Computed values

With optPBE-vdW, we obtain for ordered Sb2Se0.5S0.5 in P-3m1 a formation energy of -0.1 eV/atom.

Calculations on La2Cu2CSi2 in C2/m with DFT-r2SCAN yield a mean distance from the Cu site to its first shell of neighbours of 1.961 Å.

Calculations on LaClAt2 in R3m with HSE06+D3 yield a lattice constant a of 4.867 Å, a lattice constant c of 23.38 Å, a density of 6.175 g/cm³ and a mean distance to the nearest neighbour of 3.183 Å.

With DFT-r2SCAN, we obtain for FeCu2Al4 in R3m a lattice constant a of 4.076 Å, a lattice constant c of 39.71 Å, a density of 5.073 g/cm³, a mean distance to the nearest neighbour of 2.440 Å and a shortest distance from Cu to another atom of 2.394 Å.